Y4GeO8 (#62); r2SCAN; shear modulus of elasticity: 58.5 GPa; tensile modulus: 153 GPa; Poisson's ratio ν: 0.31; calculated density: 5.26 g/cm3; inverse volume compressibility: 127 GPa; A^U: 0.47; vs measured: Y4GeO8 (phase not stated): density = 5.1 g/cm³
Ca3Rh2Bi4 (C2/m); r²SCAN+rVV10; shear modulus of elasticity: 16.3 GPa; tensile modulus: 44.2 GPa; Poisson's ratio ν: 0.36; calculated density: 8.13 g/cm3; inverse volume compressibility: 51.6 GPa; A^U: 1.6
LiCaN (Pnma); r2SCAN; shear modulus of elasticity: 43.4 GPa; tensile modulus: 109 GPa; Poisson's ratio ν: 0.26; calculated density: 2.39 g/cm3; inverse volume compressibility: 75.3 GPa; A^U: 0.13
ScAg3Au (#8); r2SCAN; shear modulus of elasticity: 41.9 GPa; tensile modulus: 112 GPa; Poisson's ratio ν: 0.33; calculated density: 10.6 g/cm3; inverse volume compressibility: 112 GPa; A^U: 1.2
NiAs-type RhBi; r2SCAN; shear modulus of elasticity: 46.2 GPa; tensile modulus: 124 GPa; Poisson's ratio ν: 0.34; calculated density: 12.3 g/cm3; inverse volume compressibility: 128 GPa; A^U: 0.57; vs measured: density = 12.5 g/cm³ (powder, 293 K, annealed at 250 C, immersion in CCl4)
SrCa2Cu6 (#191); r2SCAN; shear modulus of elasticity: 24.7 GPa; tensile modulus: 64.6 GPa; Poisson's ratio ν: 0.31; calculated density: 5.01 g/cm3; inverse volume compressibility: 52.8 GPa; A^U: 0.38
TiV2Ir (#131); r2SCAN; shear modulus of elasticity: 103 GPa; tensile modulus: 267 GPa; Poisson's ratio ν: 0.30; calculated density: 10.1 g/cm3; inverse volume compressibility: 220 GPa; A^U: 0.16
VFeRhPt (#47); r2SCAN; shear modulus of elasticity: 124 GPa; tensile modulus: 313 GPa; Poisson's ratio ν: 0.26; calculated density: 12.3 g/cm3; inverse volume compressibility: 216 GPa; A^U: 0.67
CaAl2Sb2O7 (#155); r2SCAN; shear modulus of elasticity: 29.4 GPa; tensile modulus: 77.2 GPa; Poisson's ratio ν: 0.31; calculated density: 4.10 g/cm3; inverse volume compressibility: 66.9 GPa; A^U: 1.3
SrMg4Pt (Pmma); r2SCAN; shear modulus of elasticity: 22.3 GPa; tensile modulus: 56.4 GPa; Poisson's ratio ν: 0.27; calculated density: 4.25 g/cm3; inverse volume compressibility: 40.2 GPa; A^U: 0.63
CuPd2Se4 (#227); r2SCAN; shear modulus of elasticity: 24.3 GPa; tensile modulus: 66.6 GPa; Poisson's ratio ν: 0.37; calculated density: 6.87 g/cm3; inverse volume compressibility: 86.0 GPa; A^U: 0.35
Th2Ag (#140); r2SCAN; shear modulus of elasticity: 25.3 GPa; tensile modulus: 68.1 GPa; Poisson's ratio ν: 0.35; calculated density: 11.3 g/cm3; inverse volume compressibility: 74.4 GPa; A^U: 0.18